First-principles data

- Co2MnGe (space group Fm-3m), Pt replacing Ge, substituted fraction x = 1/8: r²SCAN substitution energy E_sub 1.11 eV
- SbSeCl (space group P6_3mc), free-standing 2D crystal, number of layers: 3: GW (G0W0@HSE06) (remark: doubtful) computed energy band gap 0.89 eV